First-principles data

r²SCAN gives cubic LiCu₂Si (space group #225) a compression modulus of 117 GPa. r2SCAN+rVV10 gives trigonal PbMg₂Se₃ (space group #164) a compression modulus of 63 GPa. r²SCAN predicts that orthorhombic NaIO₂F₂ (space group #63) has a compression modulus of 32 GPa. r²SCAN predicts that NaH2PO4·H2O (space group Pna21) has a compression modulus of 35 GPa. GGA-PBE predicts that rhombohedral Ho₂Ir₅B₂ (space group #166) has a compression modulus of 219 GPa. r²SCAN gives Nd3Ru4Os2P6 (space group I4/mmm) a compression modulus of 102 GPa. r²SCAN gives NaBH4 (space group R3) a compression modulus of 14 GPa. As measured, NaBH4 (Fm-3m) has a bulk modulus of 15 GPa. GGA-PBE predicts that orthorhombic MgB₂C₂ (space group #60) has a compression modulus of 156 GPa. r2SCAN+rVV10 predicts that Na2PtO2 (space group Immm) has a compression modulus of 82 GPa. r2SCAN+rVV10 gives tetragonal Cs₃CdBr₅ (space group #140) a compression modulus of 14 GPa. r2SCAN+rVV10 predicts that hexagonal NaMn₂CrO₆ (space group #176) has a compression modulus of 75 GPa. r²SCAN gives hexagonal GdIr₄Zn (space group #187) a compression modulus of 223 GPa.